Calculated properties

When Ga4NP2Sb (P3m1) is calculated with PBEsol (remark: without LO-TO splitting), the highest-frequency Γ mode without LO–TO splitting is 588 1/cm. When ordered In$_{0.2}$Ga$_{0.2}$Al$_{0.6}$P (Imm2, orthorhombic) is calculated with GFN1-xTB (tight binding), the lowest q = 0 optical phonon frequency ν$_{opt}$ (minus sign if imaginary) is 55.58 1/cm. When AuCu7 (Fm-3m) is calculated with EAM (force field), the bulk modulus K is 110 GPa. We ran SevenNet-0 (machine-learned potential) on PbSe$_2$ (lead diselenide) (Pa-3, cubic) (+2.4% biaxial strain in the (111) plane) (remark: without LO-TO splitting) and found that its highest-frequency Γ mode without LO–TO splitting is 232 1/cm. When LaPdMnGe2 (I-4m2) (at 5 GPa) is calculated with PBEsol, the relative volume variation is -4.155 %. When NbV$_7$Ru$_4$ (Cm, monoclinic) is calculated with PBEsol, the isotropic aggregate V$_P$ is 6.687 km s⁻¹, the v$_t$ (polycrystal) is 3.503 km s⁻¹ and the elastic-constant Debye temperature T$_D$ is 491.2 K. When Ga$_2$O$_3$ (gallia) (R-3, rhombohedral) is calculated with HSE06, the calculated E$_g$^dir is 4.851 eV. As measured, Ga2O3 (β, C2/m) has a smallest direct gap of 4.9 eV (ARPES). We ran rVV10 on Sb3GaSe4Te2 (Cm) and found that its calculated band gap is 0.3 eV. We ran r2SCAN on HfTaB4 (Immm) and found that its unit-cell edge length a is 3.114 Å, its cell parameter along the b axis is 5.386 Å, its lattice constant c is 6.765 Å, its density is 11.79 g/cm3 and its avg. NN distance r$_{NN}$ is 2.016 Å. We ran HSE06 on cubic Laves phase NbCr$_2$ and found that its density of electronic states g(E) within roughly 0.2 eV on either side of the Fermi level is 0.599 states/eV per atom. When Ti$_2$InN (R-3m, rhombohedral) is calculated with r2SCAN+SOC, the formation energy is -1.2 eV/atom. We ran PBEsol on ordered ScAl$_{0.75}$Ga$_{0.25}$ (Cm, monoclinic) and found that its cell volume per atom is 19 Å³ per atom. When C11b molybdenum digermanide is calculated with PBEsol (remark: without LO-TO splitting), the highest-frequency Γ mode without LO–TO splitting is 265 1/cm. We ran PBEsol+SOC on Rh$_2$CuGa (Fm-3m, cubic) and found that its calculated band gap is 0.0 eV. We ran HISS on Zr$_2$TaC$_2$N (I4/mmm, tetragonal) and found that its calculated band gap is 0.0 eV. We ran r2SCAN on ordered Ga$_{0.5}$Al$_{0.5}$BN$_2$ (R3m, rhombohedral) (at 20 GPa) and found that its relative volume variation is -6.628 %. When PNO (Cc, monoclinic) is calculated with LDA, the cell volume per atom is 12 Å³ per atom. We ran PBEsol+DMFT on SrHfNb$_2$O$_8$ (P-3m1, trigonal) (on the lattice of SrHfV2O8) and found that its largest persistent d-electron local moment in the paramagnet is 0.000 Bohr magnetons and its largest unscreened (instantaneous) d-shell local moment is 1.404 Bohr magnetons. We ran r2SCAN on Heusler MnFe$_2$Si (-1.6% biaxial strain in the (110) plane) and found that its density of electronic states g(E) within roughly 0.2 eV on either side of the Fermi level is 0.777 states/eV per atom, its Fermi-surface average of v$_F$ is 1.633 10⁵ m/s, its spin polarization ratio near the Fermi energy is 99.01 %, its maximum spin magnetic moment on a single atom is 2.745 Bohr magnetons, its ΔE vs. the undeformed cell is 7.228 meV atom⁻¹ and its mean in-plane stress σ$_∥$ (positive = tensile) is -8.026 GPa. When ordered YAl$_{0.5}$In$_{0.5}$O$_3$ (P2$_1$/c, monoclinic) (on the lattice of Sc2AlInO6) is calculated with PBEsol (remark: without LO-TO splitting), the highest-frequency Γ mode without LO–TO splitting is 751 1/cm. We ran PBEsol on NbMo2Al (Ama2) and found that its bulk modulus K is 216 GPa. We ran r2SCAN on MgZrIrIn (F-43m, cubic) (+3% uniaxial strain along [110], other dimensions held) and found that its lowest q = 0 optical phonon frequency ν$_{opt}$ (minus sign if imaginary) is 109.0 1/cm, its ⟨ε$_∞$⟩ is 19.25 and its zero-frequency electronic refractive index (directional average) is 4.388. We ran SevenNet-0 (machine-learned potential) on Sc$_6$TeS$_{12}$ (R-3, rhombohedral) and found that its formation energy is -1.4 eV/atom. We ran PBEsol on SrCaPCl (P3m1, trigonal) and found that its bulk modulus K is 37 GPa.